Computed values

Calculations on Sc3BiN in R-3m with TM yield a DOS within ~0.4 eV of EF of 0.923 states/eV per atom.